| Compound | Space group | System | Theory | Remark | Result |
|---|---|---|---|---|---|
| (10-10)-oriented wurtzite carborundum surface | - | 8.0 Å film, hydrogen-capped | HSEsol | - | VBM depth below vacuum 5.63 eV |
| BaPd2PAs | P4/mmm, #123 | - | PBE | doubtful | density of states N(E) averaged over approximately E_F ± 0.4 eV 0.456 states/eV per atom |
| Na2SbPN4 | I-4, #82 | - | PBEsol | - | density 4.057 g/cm^3; ⟨d_NN⟩ 1.892 angstrom; unit cell dimension a 5.281 angstrom; lattice parameter c 7.476 angstrom; average distance between P and its 4 nearest neighbours 1.658 angstrom |
| MgZn3O4 | Pmm2 | N substituting for O (next to 2 Mg and 2 Zn), 25% N | HSEsol | doubtful | net spin magnetic moment per cell 0.998 Bohr magnetons; largest local spin magnetic moment μ_spin 0.568 Bohr magnetons |
| Ba2TaSnO6 | P4/mmm | H substituting for O (next to 2 Ta), 8.33% H | PBEsol | - | density of states N(E) averaged over approximately E_F ± 0.4 eV 0.140 states/eV per atom |
| 6R-tantalum(IV) selenide | - | free-standing 2D crystal, 4 layers | PBE+D3(BJ) | - | ⟨d_NN⟩ 2.595 angstrom; vertical distance between the top and bottom atoms 21.89 angstrom; mean interlayer d-spacing 6.178 angstrom |
| rock-salt NaF | Fm-3m | Zn substituting for Na, 1 in 16 | mBJ | - | net spin magnetic moment per cell 1 Bohr magnetons; largest local spin magnetic moment μ_spin 0.495 Bohr magnetons |
| Ag4GeCS6 | Cm, #8 | - | r2SCAN | - | average volume per atom 22.5 A^3/atom |